the reaction CHCH(CH)O* → CHCHO* + CH* on Rh(100) by optB88-vdW//rev-vdW-DF2 (remark: the same calculation in rev-vdW-DF2 missed its lab check) -> activation barrier from the adsorbed reactant 0.51 eV
clean (0001) surface of β-Si3N4, B atom (bonded to 4 H and B; 1.8 Å above the adsorbate-free surface's top heavy atom) of intact adsorbed B2H6, coverage 0.67 per nm² by r2SCAN ΔSCF on r2SCAN+rVV10 geometries (remark: not checked against measurements; the surface is metastable, as it has a lower form; at best metastable, as a reacted form is lower) -> core-level B 1s binding-energy shift (relative to B bonded to 4 H and B in gaseous B2H6) 0.09 eV, initial-state part of the B 1s shift (relative to B bonded to 4 H and B in gaseous B2H6) 2.06 eV, final-state (screening) part of the B 1s shift (relative to B bonded to 4 H and B in gaseous B2H6) -1.97 eV
antipolar orthorhombic (Pbca) ZrO2 with Sc on 6.25% of the cation sites and H on 3.12% of the anion sites, stress-free, one quasi-random Zr30Sc2O62H2 cell by r2SCAN+rVV10 (remark: not checked against measurements) -> energy relative to the polar Pca21 phase -12.1 meV per formula unit
InGaZnO4 with an amorphous structure, O atom (bonded to 3 In and 1 Zn; 3.20 Å from the defect) at an O vacancy with one H 4.2 Å away (charge -1; as H on metal; the missing O was bonded to 2 In, 1 Ga and 1 Zn; the metals nearest to the vacant site are In at 1.6 Å, In at 2.0 Å, Zn at 2.2 Å, Ga at 3.3 Å and Ga at 3.4 Å) by r2SCAN meta-GGA (remark: not checked against measurements; a learned potential made the glass; metals trap two of the electrons, and in HSE06 such forms are almost never as stable as charge +1; without the cell's charged background, about 0.2 eV higher per unit of positive charge; with the core hole its sign may differ) -> initial-state O 1s binding-energy shift (relative to its element's mean in the defect-free film) -0.49 eV, initial-state O 1s binding-energy shift (relative to the same atom without the defect) -0.17 eV
zinc-blende Ge0.5Si0.5 (space group F-43m), cobalt substitutional on germanium (CoGe), ordered model, neutral, 1 unpaired electron, 1e20 defects/cm³ by r2SCAN + T-matrix and Boltzmann transport (remark: this method missed its lab check; leaves out scattering by the defect's spin or reorientation; rough, as its electronic state depends on the k-points; the real, disordered material conducts heat much less well) -> mean phonon-defect scattering rate (0.5 THz) 0.24 ns⁻¹, mean phonon-defect scattering rate (1 THz) 6.4 ns⁻¹, mean phonon-defect scattering rate (1.5 THz) 120 ns⁻¹, mean phonon-defect scattering rate (2 THz) 200 ns⁻¹, mean phonon-defect scattering rate (3 THz) 62 ns⁻¹, mean phonon-defect scattering rate (4 THz) 68 ns⁻¹
AlN(10-10), with one OH on each top Al and one H on each top N, band of the N-H stretch of weakly hydrogen-bonded NH bonded to three Al (2 modes per cell) at the reacting site before the step O-H* + MoO2Cl2 → O-MoO2Cl* + HCl, 0.9 nm² cell by DFT (PBEsol) (remark: not checked against measurements; rough, from few k-points) -> infrared intensity (per cell, summed over both in-plane directions) 310 km/mol
RhSi (space group Pnma), molybdenum diffusing by the vacancy mechanism, on Rh's site, paired with a vacancy of Rh, axes b < a < c by RPBE on r2SCAN geometries (remark: not checked against measurements; an upper bound; activation energies built on it missed their lab check) -> migration barrier (along [010]) 2.55 eV, upper bound on the migration barrier (within the (001) plane) 2.67 eV, upper bound on the migration barrier (in all three dimensions) 3.31 eV, top of the highest hop in which the guest moves (above the lowest guest-vacancy pair) 2.55 eV
theta-Al2O3, magnesium substitutional on aluminum (MgAl), charge 0, spin 1/2, on the Al site with 6 O at a mean 1.93 Å, about C1 symmetry, nucleus: Al with 4 O at 1.73 to 1.83 Å, 1.83 Å from the atom with the most spin by PBEsol on HSE06 geometries (remark: HSE06, which gave the structure, may spread the hole too far; the isotropic part lacks core polarization) -> isotropic ²⁷Al hyperfine coupling a -13.9 MHz, axial ²⁷Al hyperfine coupling b (A∥ = a + 2b) 0.60 MHz
NH3 adsorbate on Ru(10-15) precovered with acetylacetonate (acac) at an areal density of 1.8 nm⁻², 1.69 nm² cell, acac: acetylacetonate by r2SCAN+rVV10//rev-vdW-DF2 (remark: the same calculation in rev-vdW-DF2 missed its lab check on clean surfaces) -> adsorption energy (negative if bound) -1.83 eV
NiAl (space group Pm-3m), He migration by the interstitial mechanism, under 1 bar of He, as if the solution stayed dilute and no compound formed by r2SCAN + harmonic transition-state theory (remark: not checked against measurements; rough, as the barrier is comparable to kT) -> log10 of the permeability in atoms/(m s) (100 °C) -52.0, log10 of the permeability in atoms/(m s) (400 °C) -21.4, log10 of the permeability in atoms/(m s) (800 °C) -7.2
a free-standing (101) film of 10 cation layers cut from rutile (P42/mnm) GeO2, bare by one-shot HSE06 on r2SCAN+rVV10 orbitals and geometries (remark: this method missed its lab check; the k-mesh can miss a band edge) -> ionisation energy (from the bulk band edge, mean of both faces) 8.65 eV
a free-standing (0001) film of 6 cation layers cut from hexagonal (P-3m1) La2O3, indexed on a 3.9 × 3.9 × 6.1 Å cell, 2×2 cell, bare, doped with 2 N for O and 1 O vacancy per 53 Å² cell, dopants in the middle layers by r2SCAN+rVV10 (remark: not checked against measurements; the k-mesh can miss a band edge) -> ionisation energy (face with the higher vacuum level) 4.40 eV, ionisation energy (face with the lower vacuum level) 3.94 eV, electron affinity (face with the higher vacuum level) 2.07 eV, electron affinity (face with the lower vacuum level) 1.62 eV, calculated band gap (counting any surface states) 2.32 eV
Si–Ge bond cleavage in Si(GeH3)3-GeH3 (a cluster model of SiGe) by HF together with H3O⁺ in aqueous solution, 3 further explicit waters, etchant at 1 mol/L, its parts already together, direct path with no adduct by PBE0-D3(BJ)/SMD//B3LYP-D4 (remark: this method missed its lab check) -> Gibbs energy of the reactant complex relative to the separated reactants (25 °C) 27.2 kJ/mol, Gibbs energy of the transition state relative to the separated reactants (Si-F forms, Si-Ge breaks and 3 H transfers, 25 °C) 155.1 kJ/mol, Gibbs energy of the product complex relative to the separated reactants (25 °C) -0.9 kJ/mol
the gas-phase ion-pair formation e⁻ + TeMe(OSiMe3) → Te(OSiMe3)⁻ + CH3⁺ + e⁻ by B2GP-PLYP-D3(BJ)//ωB97X-D3(BJ) (remark: not checked against measurements) -> thermochemical threshold energy at 0 K 9.99 eV
bilayer of H-MoSeTe (Se-Mo-Te from the bottom) on H-MoSeTe (Te-Mo-Se from the bottom) in AbA CbC stacking, sites lettered from the bottom, anions in capitals by HSE06 on r2SCAN+rVV10 geometries (remark: not checked against measurements) -> calculated band gap 1.14 eV
amorphous oxide of Ga and Zn in the atomic ratio 1:2, O atom (bonded to 2 Ga and 1 Zn at 1.80 to 2.01 Å), defect-free, quenched sample 4 by r2SCAN meta-GGA (remark: such values missed their lab check; a learned potential made the glass; the sign means little, as η is near 1) -> quadrupole coupling C_Q of ¹⁷O -4.72 MHz, field-gradient asymmetry η 0.90
wz-Al0.67Sc0.33N with a cation-site Y concentration of 16.7%, (0001) film at 0% biaxial strain, one quasi-random Al24Sc16Y8N48 cell, lowest unconstrained path found for polarization reversal in 48 formula units by HSE06 on r2SCAN+rVV10 geometries -> calculated band gap (at the transition state) 3.46 eV
silyl-transfer reaction Ti(CH3)Cl3 + SiHCl3 → Ti(SiCl3)(CH3)Cl2 + HCl in the gas phase by ωB97X-D3(BJ) -> Ti-Si distance (new bond in the first product) 2.51 Å, Ti-Si Mayer bond order (new bond in the first product) 0.90, Hirshfeld charge on the Ti in the first product 0.40 e, H-Cl distance (new bond in the second product) 1.28 Å, H-Cl Mayer bond order (new bond in the second product) 0.99
ordered Hf0.5Zr0.5O2 (space group Pc), defect pair of a fluorine substitutional on oxygen and a gallium substitutional on hafnium (FO–GaHf), polar orthorhombic phase, Hf and Zr in alternate (001) planes, charge -1, spin 1/2, on the O site with 2 Hf and 1 Zr at a mean 2.11 Å, about C1 symmetry by DD-PBE0 on HSE06 geometries (remark: this charge is never the stable one) -> net spin on all the F atoms 0.04 electrons, net spin on all the Ga atoms 0.50 electrons, net spin on all the Hf atoms 0.03 electrons, net spin on all the O atoms 0.36 electrons, net spin on all the Zr atoms 0.07 electrons
B_Ti in a-TiB2, mean over sites by RPBE on r2SCAN geometries (remark: not checked against measurements; a learned potential made the glass; some hops don't start from their lowest state; some hops differ from the host atom's; only 2 sites gave a value; sites were chosen for an easy hop of the host's atom) -> binding energy to a neighbouring Ti vacancy (positive if they attract) 0.04 eV
initially bare Cu(100), then modified (added Cl: 7.9 per nm²), recoil ejection of CuCl from the surface, kick along the outward normal to the group CuCl as a whole with ligands that it shared with its neighbours, which has 8 Cu-Cu, 1 Cu-Cl and 3 Cl-Cu bonds to the surface and whose Cu lies 1.66 Å below the highest atom, 1.01 nm² cell at 0 K by r2SCAN meta-GGA -> mean Bader charge of the Cl bonded to it (before the kick) -0.53 e, mean Bader charge of the Cu bonded to it (before the kick) 0.15 e
AuAl2 (space group Fm-3m), magnesium substitutional on aluminum (MgAl) by RPBE on r2SCAN geometries (remark: not checked against measurements) -> solution energy (against bulk Mg and bulk Al) -0.03 eV
pyridine adsorbed on bare monoclinic ZrO2(001), coverage 0.93 per nm², intact by HSE06-D3//r2SCAN+rVV10 (remark: the surface is metastable, as it has a lower form; a bond of the surface opens) -> adsorption energy (negative if bound) -2.21 eV
interface-adjacent In vacancy in the Al2O3/In0.5Ga0.5As(001) heterostructure with a cation-terminated In0.5Ga0.5As surface, 3.3 Å into the In0.5Ga0.5As from interface 2, the lower cation-terminated (001) face of In0.5Ga0.5As against Al2O3, at a site bonded to 4 As by HISS (remark: one site in one model; the defect moves or rebonds away from this site; includes a wider rearrangement of the stack; the same calculation in HSE06 missed its lab check) -> effective correlation energy U (charge +1) 0.88 eV, effective correlation energy U (charge 0) -0.53 eV